Calculated properties

When MgRh2NiN in P4/mmm is calculated with vdW-DF-C09, the density of states within about 0.4 eV of the Fermi level is 0.736 states/eV per atom.

When a neutral Np vacancy in Np3Se4 in I-43d (28-atom cell) is calculated with LDA, the density of states within about 0.4 eV of the Fermi level is 2.537 states/eV per atom, the spin polarisation near the Fermi level is 96.96 %, the net spin moment of the cell is 45 μB and the largest spin moment on one atom is 3.675 μB.

When the (010) monoclinic Bi3AsSe3 surface in P2_1/m, monoclinic (8.4 Å slab) is calculated with HSE12s, the ionization energy is 5.32 eV.

We ran GAM on a Na-on-Hg substitution (Na_Hg) in stannite SnHgCu2Te4 (on 1 of 4 sublattice sites) (remark: doubtful: it includes the strain energy of another functional's geometry) and found that its substitution energy is -0.77 eV.